Simulation summary

| compound | system | theory | remark | result |
|---|---|---|---|---|
| Mg at the Σ3 (112)[1-10] coherent twin boundary in bcc Mo | dopant on Mo site, 1.37 dopant atoms/nm² | r2SCAN meta-GGA | the solute's site lies off the boundary plane | shortest Mg-Mo distance 2.72 Å; Bader charge of the Mg solute 1.55 e; expansion normal to the boundary, relative to the clean one 0.01 Å |
| monolayer WSe2 capped with amorphous Al2O3 | O atom (bonded to 4 Al at 1.78 to 2.05 Å; 3.1 Å into the amorphous Al2O3 from the interface) in a stack | HSE06 ΔSCF on HSE06+D3(BJ) geometries | atoms' shifts narrowly missed their lab check; one small model of the interface | core-level O 1s binding-energy shift (relative to the mean line inside the amorphous Al2O3) -0.52 eV |
| (10-14) surface of MgCl2 | reaction Mg* + DME(g) → Mg(DME)* (DME = 1,2-dimethoxyethane) at a top Mg atom (originally bonded to 5 Cl), 1.56 nm^2 surface supercell | RPBE//r2SCAN+rVV10 | not checked against measurements | reaction energy of the ligand's uptake -0.22 eV |
| reaction Ru(chd)(CO)3* → Ru(CO)3* + chd* on Ru(0001) precovered with 10.1 H per nm² | 1.59 nm² cell, chd: 1,3-cyclohexadiene | RPBE//rev-vdW-DF2 | the barrier may be too high, as the path starts above the reactants' lowest state; the search may have missed a lower arrangement of the layer; only an estimate, as no saddle converged; the clean surface's value is doubtful | energy of the transition state less that on the clean surface, both relative to the gas 0.55 eV |